{"formula": "SiO2/Si0.75Ge0.25(110) system with the in-plane lattice parameter fixed to that of Si", "case": "Si atom (bonded to 1 O at 1.66 Å and 3 Si at 2.33 to 2.37 Å; 0.7 Å into the Si0.75Ge0.25 from the interface) in a stack", "xc": "HSE06 ΔSCF", "remark": "atoms' shifts narrowly missed their lab check; one small model of the interface; the frozen core made Si's shifts 12% too large in test molecules", "core-level Si 2p binding-energy shift (relative to the mean line inside the Si0.75Ge0.25) [eV]": 0.77}
{"formula": "decomposition of surface-bound CN to atomic C and N on the aluminum-terminated (110) facet of Al3Ti", "xc": "optB88-vdW//rev-vdW-DF2", "remark": "the same calculation in rev-vdW-DF2 missed its lab check", "activation barrier from the adsorbed reactant [eV]": 0.91}